Compound  Symmetry  System  Theory  Remark  Result
ordered K0.5Na0.5Au  P4/mmm, no. 123  (1 1 0) face, slab thickness = 10.7 Å  DFT (PBE)  -  E_surf 0.22 J/m^2
Ru2ZnGe  P4/mmm  (110) surface, 4.2 Å film  SevenNet-l3i5 (machine-learned potential)  -  E_surf 1.45 J/m^2
4H-germanium  -  phosphorus on a lattice site (PGe) (site 1 of 2), 1 out of 32  PET-MAD-S 1.6 (machine-learned potential)  -  ΔE_sub 0.46 eV
ordered Sn0.5Ge0.5  F-43m, no. 216  -  DFT-LDA  -  mean atomic volume 27.6 A^3/atom
Au5Sn  R32  neutral Sn vacancy, 24-atom cell, Au-rich  r2SCAN meta-GGA  -  E_form 0.67 eV
NbCo2Al  P4/mmm, no. 123  neutral aluminum antisite on the niobium site (AlNb), simulation box of 32 atoms  rSCAN  -  D(E) averaged from about 0.4 eV below to about 0.4 eV above EF 0.701 states/eV per atom
ScInAl2S6  R3, no. 146  mercury on the aluminum site (HgAl) (site 1 of 2), 1 out of 8  r2SCAN meta-GGA  -  ΔE_sub 4.02 eV
Ru3Rh  Pm-3m, no. 221  -  PBEsol+D3(BJ)-ATM  -  ΔEf 0.08 eV atom⁻¹
C14 Mg2Y  P63/mmc  neutral Y-on-Mg antisite (site 1 of 2), 36-atom cell  r2SCAN+rVV10  -  D(E) averaged from about 0.4 eV below to about 0.4 eV above EF 0.982 states/eV per atom
ordered V2CoNiSi0.5Ge1.5  Fmm2, no. 42  -  BLYP  doubtful  D(E) averaged from about 0.4 eV below to about 0.4 eV above EF 0.695 states/eV per atom; spin polarization around the Fermi energy 64.67 %
face-centered cubic iridium  -  (1 1 0) face, slab thickness = 5.5 Å  DFT (PBE)  -  E_surf 2.95 J/m^2
HfTa2Nb3N6  Cm  -  r2SCAN meta-GGA  doubtful: it includes the strain energy of another functional's geometry  E_mix (ref. HfNb5N6 and HfTa5N6, both C2/m) -9.406 meV per atom